Simulation summary

When niobium molybdenum nitride (NbMoN2) (space group No. 164) (-3% biaxial strain in the (0001) plane) is calculated with DFT-PBEsol, the mean atomic volume is 9.8 Å³/atom. We ran DFT-PBEsol on WS3 (space group Pm-3m) and found that its mean atomic volume is 24.9 Å³/atom. When rubidium magnesium fluoride (space group No. 221) is calculated with CHGNet 0.3.0 (machine-learned potential), the mean atomic volume is 14.2 Å³/atom. We ran SevenNet-0 (machine-learned potential) on AgSrSBr (space group No. 129) and found that its mean atomic volume is 26.7 Å³/atom. When sodium pertechnetate (space group No. 88) (at 3 GPa) is calculated with DFT (r2SCAN), the mean atomic volume is 12.7 Å³/atom. When indium gallium phosphide (InGaP2) (space group No. 31) is calculated with DFT-PBEsol, the mean atomic volume is 22.6 Å³/atom. We ran DFT-PBEsol on LiAsCr4O8 (space group No. 119) (+1% biaxial strain in the (001) plane) and found that its mean atomic volume is 10.4 Å³/atom. When Li4Sb3Br3 (space group Cm) is calculated with DFT-PBEsol, the mean atomic volume is 27.8 Å³/atom.